Formula	Symmetry	Case	Functional	Remark	Result
monoclinic HfO2	P21/c, no. 14	Rh_Hf center, charge -2, spin 1/2, about C1 symmetry, nucleus: O with 2 Hf at 2.00 to 2.09 Å and 1 Rh at 2.12 Å, 2.12 Å from the atom with the most spin	HSE06 hybrid DFT	-	isotropic ¹⁷O hyperfine coupling a -19.5 MHz; axial ¹⁷O hyperfine coupling b (A∥ = a + 2b) -2.24 MHz; quadrupole coupling eQVzz/h of ¹⁷O -3.13 MHz; field-gradient asymmetry η 0.39; net spin on the atom (in its Voronoi cell) 0.013 electrons; net s spin on the atom (in its PAW sphere) 0.002 electrons
α-Al2O3	R-3c	N on O's site next to Zn on Al's site, charge 0, spin 1, about C1 symmetry, nucleus: O with 4 Al at 1.86 to 1.99 Å, 2.61 Å from the atom with the most spin	r2SCAN on HSE06 geometries	in a test radical the isotropic part was over 25% off the all-electron value	isotropic ¹⁷O hyperfine coupling a -6.78 MHz; axial ¹⁷O hyperfine coupling b (A∥ = a + 2b) -4.83 MHz
monoclinic ZrO2	P21/c, no. 14	Ti_Zr–C_O, charge +1, spin 1/2, on the O site with 3 Zr at a mean 2.09 Å, about C1 symmetry, nucleus: O with 2 Zr at 2.01 to 2.03 Å and 1 Ti at 2.28 Å, 2.61 Å from the atom with the most spin	DD-PBE0 on HSE06 geometries	this charge is never the stable one	isotropic ¹⁷O hyperfine coupling a -9.60 MHz; axial ¹⁷O hyperfine coupling b (A∥ = a + 2b) -4.87 MHz; quadrupole coupling eQVzz/h of ¹⁷O -0.50 MHz; net spin on the atom (in its Voronoi cell) 0.036 electrons
HfZrO4	Pc, no. 7	Ta_Hf–Mg_Hf, polar orthorhombic phase, Hf and Zr in alternate (001) planes, charge -2, spin 1/2, about C1 symmetry, nucleus: O with 2 Zr at 2.11 to 2.18 Å, 1 Mg at 2.14 Å and 1 Ta at 2.19 Å, 2.19 Å from the atom with the most spin	r2SCAN on HSE06 geometries	in a test radical the isotropic part was over 25% off the all-electron value	isotropic ¹⁷O hyperfine coupling a -3.09 MHz; axial ¹⁷O hyperfine coupling b (A∥ = a + 2b) -3.75 MHz